First-principles data

formula & space group & method & result \\
\hline
K2EuI4 & Pbam & r2SCAN+rVV10 & electric field gradient V$_{zz}$ at K 0.84 ×10²¹ V/m²; EFG asymmetry parameter η at the K site 0.76; K NQCC (absolute value) 1.22 MHz; position of the highest-frequency peak in the potassium NQR spectrum 0.669 MHz; electric field gradient V$_{zz}$ at Eu -5.17 ×10²¹ V/m²; EFG asymmetry parameter η at the Eu site 0.71 \\
Sc$_3$RuIn$_3$Ge$_2$ & P$\bar{6}$2m & r²SCAN & electric field gradient V$_{zz}$ at Sc -2.11 ×10²¹ V/m²; EFG asymmetry parameter η at the Sc site 0.48; Sc NQCC (absolute value) 11.2 MHz; position of the highest-frequency peak in the scandium NQR spectrum 2.34 MHz; electric field gradient V$_{zz}$ at Ru 4.11 ×10²¹ V/m²; EFG asymmetry parameter η at the Ru site 0.00 \\